O substituting for N (next to 3 Ge) in Ge3Si3N8 in R3 (1 in 16) was studied in DFT-PBEsol, where its unit cell dimension a equals 9.435 angstrom, its unit-cell parameter c equals 5.766 angstrom, its mean dopant–neighbour distance over the 3 closest atoms equals 1.885 angstrom and its change in average atomic volume equals 1.526 %. Within DFT-PBE, the (11-20) face of trigonal Na3ClI2 in P-3m1 (6.6 Å thick layer) is found to have a theoretical band gap of 3.09 eV. The (110) surface of L10 PdPt in P4/mmm (13.6 Å film) was studied in DFT-PBEsol, where its specific surface energy equals 2.12 J/m2. Within PBE+D3(BJ), a neutral Se interstitial in 2H-WSe2 in P63/mmc (under +2.4% of biaxial strain in the (0001) plane, 24-atom cell, Se-rich) is found to have a formation energy of 4.14 eV.